[DFT-r2SCAN] Ti4AlBN2 (P63/mmc): net spin moment = 0.00 μB per atom
[DFT-r2SCAN] Li8Mg (I4/mmm): r2SCAN resistivity of a square wire of width 8 nm at room temperature, including any spin-orbit correction = 21.8 μΩ cm, Drude relaxation time at room temperature = 10.9 fs, electrical resistivity due to phonon scattering at 77 K in the Ziman approximation, using r2SCAN with any correction for spin-orbit interaction = 1.62 μΩ cm, plasma energy ħω_p (r2SCAN) = 6.02 eV, (1/ρ)(dρ/dT) of the phonon-limited resistivity at room temperature in r2SCAN with any SOC correction = 0.378 % per K, ratio of worst-direction to best-direction resistivity in r2SCAN, after any SOC correction = 1.01
[r2SCAN+rVV10] SrZnBi2 (Cmcm): formation energy per atom = -0.38 eV atom⁻¹
[r2SCAN+U] CaFeTeO6 (C2) (remark: the magnetic order is undecided): largest atomic magnetic moment = 3.39 μ_B, magnetisation μ_0M = 0.41 T, E(lowest non-FM order) − E(FM) = 0.0 meV per magnetic atom